First-principles data

Formula	Space group	Theory	Remark	Result	observed
La3Mn4Si4	I-43m	r²SCAN	-	plasma energy 2.04 eV; root mean square (RMS) electron velocity on the Fermi surface 2.67 ×10⁵ m/s; ρ_0λ product 33.6 ×10⁻¹⁶ Ω m²	-
NH5FeP3O10	C2/c	r2SCAN+U shifted to the HSE06 gap	-	RI (long-wavelength limit) 1.60; high-frequency dielectric constant 2.55; n at 589 nm 1.62; Δn(λ → ∞) 0.051; Δn at 589 nm 0.059; Abbe's number 35	-
ReYSr2O6 double perovskite	-	r²SCAN	-	average QTAIM atomic volume of Sr 16.6 Å³; average QTAIM atomic volume of Y 11.9 Å³; average QTAIM atomic volume of Re 10.2 Å³; average QTAIM atomic volume of O 13.9 Å³	-
Ti2AgZn	P4mm	r²SCAN	-	worst-axis ρ_0λ 17.0 ×10⁻¹⁶ Ω m²	-
Pt4SrGe2	P4_2/mnm, tetragonal	r²SCAN	-	K_0 159 GPa	-
Pd2GdNaF8	I422, tetragonal	r²SCAN	-	electron DOS mass m_de 2.3 m_0; electron effective density of states (Nc) at 300 K 9e+19 cm^-3; energy distance to the next-lowest conduction band with the same spin orientation 0.37 eV; ΔE from CBM to opposite-spin CBM 0.05 eV; hole effective mass m_h* 16 m_0; density of states effective mass of holes 16 m_0	-
Ni2GeSi	P21/m	r²SCAN	-	R(450 nm) 48 %; R(550 nm) 54 %; R(633 nm) 54 %; R(650 nm) 53 %	-
CrNbB	Pnma, orthorhombic	r²SCAN	-	unscreened intraband plasma energy 3.35 eV; lowest principal unscreened plasma frequency 2.93 eV; first (lowest) plasmon energy 22.46 eV; solar absorptance of an opaque sample 42 %; T_vis of a 10 nm film 17 %; hyperbolic bandwidth 0.00 eV	-
BiTi2Sb	Pbcm, orthorhombic	r²SCAN	-	5s orbital population per Sb atom (occupied states) 1.6; normalized first moment of the occupied Sb 5s projected density of states about E_F -9.92 eV; 5p orbital population per Sb atom (occupied states) 3.8; normalized first moment of the occupied Sb 5p projected density of states about E_F -3.20 eV	-
Ga2Zn2CaBa	P-3m1, trigonal	r²SCAN	-	ε_2^inter(0.5 eV) 9.1; ε_2^inter(0.75 eV) 16; ε_2^inter(1 eV) 31; ε_2^inter(1.25 eV) 27; ε_2^inter(1.5 eV) 23; ε_2^inter(2 eV) 19	-
Al2Ni9Ti	P4/mmm, tetragonal	r²SCAN	-	Re ε_r at 633 nm wavelength -12; ε″(633 nm) 33	-
IrMnLaSi2	I-4m2, tetragonal	r²SCAN	-	relative change in magnetic moment per unit volumetric strain, (dM/M)/(dV/V) 0.77; bulk modulus B 128 GPa	-
argyrodite Ag8GeS6	-	HSE06	-	calculated energy band gap 1.54 eV	band gap = 1.39 eV (single crystal, photocurrent quantum yield spectra)
In5Ni2Y	Immm, orthorhombic	r²SCAN	-	average QTAIM atomic volume of Y 19.2 Å³; average QTAIM atomic volume of Ni 17.6 Å³; average QTAIM atomic volume of In 22.3 Å³	-
K6TeBr4	Cmcm, orthorhombic	r2SCAN+rVV10	-	shortest K–Br distance 3.17 angstrom; shortest K–Te distance 3.34 angstrom	-
Fe4Hf4Si7	I4/mmm, tetragonal	r²SCAN	metallic, and in good metals electrons carry most of the heat	ratio of bulk to shear moduli (K/G) 1.37; longitudinal wave speed c_L 6.10 km s⁻¹; S-wave velocity V_S 3.71 km s⁻¹; average sound velocity 4.10 km s⁻¹; Debye temperature 506 K; lower limit of lattice thermal conductivity 1.3 W m⁻¹ K⁻¹	-